First-principles data

RPBE gives LiNbO3 in R3c (LiNbO3-type structure, in compression along [10-10], other stresses relaxed) (remark: past the first instability in r2SCAN) a compressive true stress σ_true at 17% compressive strain of 36.2 GPa and a compressive true stress σ_true at 17.5% compressive strain of 37.0 GPa. r2SCAN predicts that carbon in Fd-3m (compressed along the [111] axis, cell otherwise free to relax) has a compressive true stress σ_true at 12% compressive strain of 204.2 GPa, a compressive true stress σ_true at 14% compressive strain of 248.9 GPa, a compressive true stress σ_true at 16% compressive strain of 296.5 GPa, a compressive true stress σ_true at 18% compressive strain of 346.7 GPa, a compressive true stress σ_true at 20% compressive strain of 398.7 GPa and a compressive true stress σ_true at 22% compressive strain of 451.5 GPa. PBEsol predicts that carborundum in P6₃mc (4H, compression ∥ [2-1-10], uniaxial stress condition) (remark: past the first instability in r2SCAN) has a compressive true stress σ_true at 18% compressive strain of 122.1 GPa, a compressive true stress σ_true at 19.2% compressive strain of 125.6 GPa, a compressive true stress σ_true at 20% compressive strain of 124.1 GPa, a compressive true stress σ_true at 20.5% compressive strain of 121.1 GPa, a compressive true stress σ_true at 21% compressive strain of 118.8 GPa and a compressive true stress σ_true at 22% compressive strain of 108.6 GPa. r2SCAN gives moly disilicide in I4/mmm (C11b, compression ∥ [100], all other σij = 0) (remark: past the first instability in r2SCAN) a compressive true stress σ_true at 12% compressive strain of 50.2 GPa, a compressive true stress σ_true at 14% compressive strain of 56.0 GPa, a compressive true stress σ_true at 15.1% compressive strain of 57.1 GPa, a compressive true stress σ_true at 16% compressive strain of 56.3 GPa, a compressive true stress σ_true at 16.2% compressive strain of 23.6 GPa and a compressive true stress σ_true at 16.5% compressive strain of 19.1 GPa. r2SCAN predicts that trisilicon tetranitride in P6₃/m (beta-Si₃N₄ structure type, [0001] compression test, cell otherwise relaxed) (remark: past the first instability in r2SCAN) has a compressive true stress σ_true at 12% compressive strain of 87.9 GPa, a compressive true stress σ_true at 14% compressive strain of 108.6 GPa, a compressive true stress σ_true at 16% compressive strain of 132.1 GPa, a compressive true stress σ_true at 18% compressive strain of 157.8 GPa, a compressive true stress σ_true at 20% compressive strain of 189.3 GPa and a compressive true stress σ_true at 22% compressive strain of 221.4 GPa. r2SCAN gives molybdenum in Im-3m (compressed along the [100] axis, cell otherwise free to relax) a compressive true stress σ_true at 10.5% compressive strain of 41.4 GPa and a compressive true stress σ_true at 12% compressive strain of 39.8 GPa. r2SCAN predicts that nickel monosilicide in Pnma (MnP prototype, lattice parameters b < a < c, [001] compression with the remaining stresses relaxed to zero) (remark: not well converged with the k-mesh, so an early peak may not be real) has a compressive true stress σ_true at 10% compressive strain of 9.36 GPa. PBEsol predicts that tantalum metal in Im-3m (compressed along the [100] axis, cell otherwise free to relax) has a compressive true stress σ_true at 18.5% compressive strain of 29.8 GPa, a compressive true stress σ_true at 19% compressive strain of 27.8 GPa and a compressive true stress σ_true at 20% compressive strain of 24.6 GPa. RPBE predicts that ruthenium monoaluminide in Pm-3m (compressed along the [100] axis, cell otherwise free to relax) has a compressive true stress σ_true at 12% compressive strain of 41.2 GPa, a compressive true stress σ_true at 14% compressive strain of 51.3 GPa and a compressive true stress σ_true at 16% compressive strain of 61.4 GPa. r2SCAN gives titanium mononitride in Fm-3m (compressed along the [100] axis, cell otherwise free to relax) a compressive true stress σ_true at 0.8% compressive strain of 4.88 GPa, a compressive true stress σ_true at 2% compressive strain of 12.9 GPa, a compressive true stress σ_true at 4% compressive strain of 28.5 GPa, a compressive true stress σ_true at 6% compressive strain of 47.9 GPa, a compressive true stress σ_true at 8% compressive strain of 71.8 GPa and a compressive true stress σ_true at 10% compressive strain of 100.3 GPa. PBEsol predicts that nickel monoaluminide in Pm-3m (compressed along the [111] axis, cell otherwise free to relax) has a compressive true stress σ_true at 0.8% compressive strain of 2.49 GPa, a compressive true stress σ_true at 2% compressive strain of 6.65 GPa, a compressive true stress σ_true at 4% compressive strain of 14.8 GPa, a compressive true stress σ_true at 6% compressive strain of 24.5 GPa, a compressive true stress σ_true at 8% compressive strain of 36.1 GPa and a compressive true stress σ_true at 10% compressive strain of 49.8 GPa. PBEsol predicts that wolfram in Im-3m (compressed along the [100] axis, cell otherwise free to relax) has a compressive true stress σ_true at 0.8% compressive strain of 3.57 GPa, a compressive true stress σ_true at 2% compressive strain of 9.11 GPa, a compressive true stress σ_true at 4% compressive strain of 19.0 GPa, a compressive true stress σ_true at 6% compressive strain of 29.6 GPa, a compressive true stress σ_true at 8% compressive strain of 39.7 GPa and a compressive true stress σ_true at 10% compressive strain of 47.0 GPa. r2SCAN gives aluminium in Fm-3m (compressed along the [110] axis, cell otherwise free to relax) (remark: past the first instability in r2SCAN) a compressive true stress σ_true at 25% compressive strain of 125.5 GPa. RPBE gives germanium in Fd-3m (compressed along the [100] axis, cell otherwise free to relax) a compressive true stress σ_true at 0.8% compressive strain of 0.62 GPa, a compressive true stress σ_true at 2% compressive strain of 1.60 GPa, a compressive true stress σ_true at 4% compressive strain of 3.14 GPa, a compressive true stress σ_true at 6% compressive strain of 4.57 GPa, a compressive true stress σ_true at 8% compressive strain of 5.84 GPa and a compressive true stress σ_true at 10% compressive strain of 6.81 GPa. RPBE predicts that tungsten silicide in I4/mmm (C11b, compression ∥ [001], all other σij = 0) (remark: past the first instability in r2SCAN) has a compressive true stress σ_true at 18% compressive strain of 154.4 GPa, a compressive true stress σ_true at 20% compressive strain of 184.9 GPa, a compressive true stress σ_true at 22% compressive strain of 223.9 GPa, a compressive true stress σ_true at 24% compressive strain of 265.5 GPa, a compressive true stress σ_true at 26% compressive strain of 317.6 GPa and a compressive true stress σ_true at 28% compressive strain of 374.0 GPa. r2SCAN gives gallium(III) nitride in P6₃mc (hexagonal wurtzite, compressive loading parallel to [2-1-10], cell otherwise free to deform) (remark: past the first instability in r2SCAN) a compressive true stress σ_true at 16% compressive strain of 69.4 GPa, a compressive true stress σ_true at 18% compressive strain of 82.8 GPa, a compressive true stress σ_true at 20% compressive strain of 98.5 GPa, a compressive true stress σ_true at 22% compressive strain of 116.2 GPa, a compressive true stress σ_true at 24% compressive strain of 135.9 GPa and a compressive true stress σ_true at 26% compressive strain of 155.7 GPa. PBEsol predicts that aluminium oxide in R-3c (corundum lattice, compressive loading in the [0001] direction, remaining stresses relaxed to zero) has a compressive true stress σ_true at 0.8% compressive strain of 3.41 GPa, a compressive true stress σ_true at 2% compressive strain of 8.57 GPa, a compressive true stress σ_true at 4% compressive strain of 17.2 GPa, a compressive true stress σ_true at 6% compressive strain of 25.8 GPa, a compressive true stress σ_true at 8% compressive strain of 34.4 GPa and a compressive true stress σ_true at 10% compressive strain of 43.2 GPa. RPBE gives silicon dioxide in P3₁21 (alpha-quartz, compressed in the [2-1-10] direction with the remaining stresses relaxed to zero) a compressive true stress σ_true at 0.8% compressive strain of 0.69 GPa, a compressive true stress σ_true at 2% compressive strain of 1.61 GPa, a compressive true stress σ_true at 4% compressive strain of 3.25 GPa, a compressive true stress σ_true at 6% compressive strain of 4.88 GPa, a compressive true stress σ_true at 8% compressive strain of 6.63 GPa and a compressive true stress σ_true at 10% compressive strain of 8.43 GPa. PBEsol predicts that gallia in C2/m (β-Ga2O3 structure, b < c < a, β = 104°, uniaxial compression along [010], all other stress components relaxed) (remark: past the first instability in r2SCAN) has a compressive true stress σ_true at 24% compressive strain of 129.0 GPa, a compressive true stress σ_true at 26% compressive strain of 152.4 GPa, a compressive true stress σ_true at 28% compressive strain of 176.9 GPa and a compressive true stress σ_true at 30% compressive strain of 198.5 GPa. RPBE gives Rh in Fm-3m (in compression along [100], other stresses relaxed) (remark: past the first instability in r2SCAN) a compressive true stress σ_true at 12% compressive strain of 28.0 GPa, a compressive true stress σ_true at 12.5% compressive strain of 28.1 GPa, a compressive true stress σ_true at 13% compressive strain of 28.0 GPa, a compressive true stress σ_true at 13.5% compressive strain of 27.5 GPa and a compressive true stress σ_true at 14% compressive strain of 26.9 GPa. RPBE predicts that gallium(III) arsenide in F-43m (compressed along the [100] axis, cell otherwise free to relax) has a compressive true stress σ_true at 12% compressive strain of 6.82 GPa, a compressive true stress σ_true at 14% compressive strain of 7.44 GPa, a compressive true stress σ_true at 16% compressive strain of 7.88 GPa, a compressive true stress σ_true at 18% compressive strain of 8.08 GPa, a compressive true stress σ_true at 20% compressive strain of 8.10 GPa and a compressive true stress σ_true at 22% compressive strain of 7.92 GPa. PBEsol gives cobalt disilicide in Fm-3m (fluorite, under uniaxial compressive stress in the [111] direction) (remark: past the first instability in r2SCAN) a compressive true stress σ_true at 8% compressive strain of 24.5 GPa, a compressive true stress σ_true at 10% compressive strain of 31.9 GPa, a compressive true stress σ_true at 12% compressive strain of 39.5 GPa, a compressive true stress σ_true at 14% compressive strain of 48.8 GPa, a compressive true stress σ_true at 16% compressive strain of 55.7 GPa and a compressive true stress σ_true at 18% compressive strain of 57.8 GPa. r2SCAN gives lithium metatantalate in R3c (structure type LiNbO₃, compressive load ∥ [10-10], other σij = 0) (remark: past the first instability in r2SCAN) a compressive true stress σ_true at 18% compressive strain of 49.7 GPa, a compressive true stress σ_true at 20% compressive strain of 55.0 GPa, a compressive true stress σ_true at 21% compressive strain of 55.3 GPa and a compressive true stress σ_true at 21.5% compressive strain of 55.0 GPa. RPBE gives elemental silicon in Fd-3m (compressed along the [111] axis, cell otherwise free to relax) a compressive true stress σ_true at 12% compressive strain of 20.2 GPa, a compressive true stress σ_true at 14% compressive strain of 22.5 GPa, a compressive true stress σ_true at 16% compressive strain of 24.4 GPa, a compressive true stress σ_true at 18% compressive strain of 25.0 GPa and a compressive true stress σ_true at 20% compressive strain of 24.5 GPa.